Simulation summary

[MACE-MPA-0 (machine-learned potential)] ZnAl4As4S (#160): lowest zone-centre optic mode frequency (negative when imaginary) = 50.40 cm^-1
[MACE-MPA-0 (machine-learned potential)] WRu4 (I4/m): lowest zone-centre optic mode frequency (negative when imaginary) = 110.4 cm^-1
[PET-OMat-S (machine-learned potential)] Co7Al2 (#164): lowest zone-centre optic mode frequency (negative when imaginary) = 117.4 cm^-1
[MACE-MPA-0 (machine-learned potential)] Y6ScBN8 (P2/m): lowest zone-centre optic mode frequency (negative when imaginary) = -715.9 cm^-1
[PET-OMat-S (machine-learned potential)] SnIn2Se2Te2 (#119): lowest zone-centre optic mode frequency (negative when imaginary) = -94.98 cm^-1
[Stillinger-Weber (force field)] Cd5S4Te (#82): lowest zone-centre optic mode frequency (negative when imaginary) = 102.2 cm^-1
[PET-OMat-S (machine-learned potential)] FePdPt2Ni4 (#115): lowest zone-centre optic mode frequency (negative when imaginary) = 57.44 cm^-1
[PET-MAD-S 1.6 (machine-learned potential)] Pd7Al (#225): lowest zone-centre optic mode frequency (negative when imaginary) = 30.08 cm^-1
[PET-MAD-S 1.6+D3(BJ) (machine-learned potential)] C20H18 (#5), at 4.5 GPa: lowest zone-centre optic mode frequency (negative when imaginary) = 69.99 cm^-1
[MACE-MPA-0 (machine-learned potential)] Mg2ZrNi4Ge (#123): lowest zone-centre optic mode frequency (negative when imaginary) = 81.02 cm^-1
[MACE-MPA-0 (machine-learned potential)] YTaN2O (#69): lowest zone-centre optic mode frequency (negative when imaginary) = -180.4 cm^-1
[PBEsol] TiCo4Cu (F-43m): lowest zone-centre optic mode frequency (negative when imaginary) = 121.2 cm^-1
[r2SCAN+D3(BJ)] alpha-As: lowest zone-centre optic mode frequency (negative when imaginary) = 191.2 cm^-1
[PET-MAD-S 1.6+D3(BJ) (machine-learned potential)] C12H16NiO2S8 (P-1), at 4 GPa: lowest zone-centre optic mode frequency (negative when imaginary) = 73.15 cm^-1
[Stillinger-Weber (force field)] Zn3Hg3S4Te2 (#156): lowest zone-centre optic mode frequency (negative when imaginary) = 24.90 cm^-1
[LDA] CsAgF4 (#123): lowest zone-centre optic mode frequency (negative when imaginary) = 23.81 cm^-1
[LDA] Rb2LiMnH6 (P-3m1): lowest zone-centre optic mode frequency (negative when imaginary) = 59.49 cm^-1
[PET-OMat-S (machine-learned potential)] SrAg2GeSi (#107): lowest zone-centre optic mode frequency (negative when imaginary) = 78.86 cm^-1
[PET-OMAD-S+D3(BJ) (machine-learned potential)] C28H16S2 (#14), at 6 GPa: lowest zone-centre optic mode frequency (negative when imaginary) = 39.37 cm^-1
[PET-OMat-S (machine-learned potential)] Rh3In4 (#166): lowest zone-centre optic mode frequency (negative when imaginary) = 76.64 cm^-1
[PBEsol] MnMoRh2 (#123) (remark: not the ground state): lowest zone-centre optic mode frequency (negative when imaginary) = 53.73 cm^-1
[EAM (force field)] TaWCo6 (#25): lowest zone-centre optic mode frequency (negative when imaginary) = 51.05 cm^-1
[PBEsol] Ti6GeSb (Pm-3): lowest zone-centre optic mode frequency (negative when imaginary) = 114.6 cm^-1
[PET-OMat-S (machine-learned potential)] InMnOSe (#129): lowest zone-centre optic mode frequency (negative when imaginary) = -79.45 cm^-1